First-principles data

GFN1-xTB (tight binding) gives PbGeSi₁₄ [P4̄2m, #111] (+1.6% [001] uniaxial strain, lateral dimensions fixed) an energy relative to the unstrained cell of 2.079 meV/atom and a uniaxial stress, positive in tension of 1.796 GPa.

PBEsol predicts that tetragonal AgO ((100) plane strained biaxially by +3%) has an energy relative to the unstrained cell of 4.789 meV/atom and a mean in-plane stress, positive in tension of 2.157 GPa.